Calculated properties

* PbGe5 (space group C2/m): PBE+D3 volume 26.5 Å³ per atom
* CuSnO2 (space group P4mm), sheet, 3 layers: rev-vdW-DF2 (remark: doubtful) density of states within about 0.2 eV of the Fermi level 0.298 states/eV per atom